Simulation summary

L10 AlTi by PBEsol => a-axis lattice constant 2.794 angstrom, c-axis length 4.041 angstrom; vs expt.: AlTi (tetragonal P4/mmm): a = 2.831, c = 4.067 Å (phase in multiphase Ta-doped Ti-Al alloy, XRD Rietveld refinement)
PdCo3 [Pmm2], substitutional Ni impurity at the Pd site, substituted fraction x = 1/8 by LDA => a-axis lattice constant 2.524 angstrom, cell parameter along the b axis 4.023 angstrom, c-axis length 4.363 angstrom, mean distance between the dopant and its 12 nearest neighbours 2.468 angstrom, volumetric strain based on volume per atom -1.315 %
zinc-blende SnC [F-43m] by PBEsol => a-axis lattice constant 5.033 angstrom
Cu3Au-type Au3Pd by PBE => a-axis lattice constant 4.101 angstrom